DFT results

| compound | case | theory | remark | result |
|---|---|---|---|---|
| an extra Mo atom in amorphous silicon oxycarbide with 9% C and no H | charge +1, mean over cells | PBEsol on r²SCAN geometries | not checked against measurements; the glass is a bond-switching model; a lower path may be missing | E_m (10 Å, from lowest-energy site) 2.06 eV |
| hydrolysis of the Si–N bond in the SiCN cluster model Si(OH)3-N(CH3)2 by H2O in aqueous solution | 3 further explicit waters, in pure water, associative path | ωB97M-V/C-PCM//B3LYP-D4 | this method missed its lab check | free energy of the pre-reaction complex with respect to the isolated reactants at 25 °C 5.0 kJ mol⁻¹; free energy of TS1 with respect to the isolated reactants at 25 °C (Si–O formation with 2 H transfers) 45.4 kJ mol⁻¹; relative Gibbs energy of the intermediate adduct (25 °C, separated reactants taken as zero) -13.3 kJ mol⁻¹; free-energy change from the separated reactants to the second transition state (Si–N bond scission accompanied by hydrogen transfer) at 25 °C -3.5 kJ mol⁻¹; relative free energy of the product complex (PC) at 25 °C, with the sum of the isolated reactants set to zero -45.0 kJ mol⁻¹ |
| RuCl2(CO)3_ads + BH2_ads → RuCl(CO)3_ads + BH2Cl_ads over Ru(0001) | - | rev-vdW-DF2 | this method missed its lab check; only an estimate, as no saddle converged | activation barrier with respect to the separately adsorbed reactants 0.48 eV |
| AlN(10-10), with one NH2 on each top Al and one H on each top N, after replacing 6.5 NH2 per nm² by F | 0.93 nm² cell | r²SCAN+rVV10 | - | vacuum-referenced VBM of the slab's upper half -8.55 eV; E_LUMO − E_vac for the upper half of the slab -3.04 eV |